DFT results

ωB97X-D3(BJ) predicts that the abstraction TS for RuH₂(PF₃)₄(g) + CH₃(g) → RuH(PF₃)₄(g) + CH₄(g) (on the doublet potential energy surface) has a r_Ru–H (breaking bond) of 1.67 Å, a Mayer bond index of the breaking Ru···H bond of 0.68, a forming C–H bond length of 1.92 Å and a Mayer bond order of the forming C-H bond of 0.18.